## gaseous hfac, name: the neutral radical of the hexafluoroacetylacetonato ligand
G0W0@ωB97X-D3(BJ)//ωB97X-D3(BJ) results
remark: not checked against measurements
EB of occupied level 25 (numbered from the HOMO, degenerate levels grouped): 34.0 eV
EB of occupied level 26 (numbered from the HOMO, degenerate levels grouped): 38.8 eV

## gaseous FeCp(SiH3)(CO), name: carbonyl(cyclopentadienyl)(silyl)iron
G0W0@ωB97X-D3(BJ)//ωB97X-D3(BJ) results
remark: not checked against measurements
EB of occupied level 25 (numbered from the HOMO, degenerate levels grouped): 18.4 eV
EB of occupied level 26 (numbered from the HOMO, degenerate levels grouped): 18.7 eV
EB of occupied level 27 (numbered from the HOMO, degenerate levels grouped): 22.9 eV
EB of occupied level 28 (numbered from the HOMO, degenerate levels grouped): 27.4 eV
EB of occupied level 29 (numbered from the HOMO, degenerate levels grouped): 34.4 eV